First-principles data

Ir1 Si1 Te1 in P2$_{1}$/c / r2SCAN+rVV10 / magnetic moment 0.0 μB per atom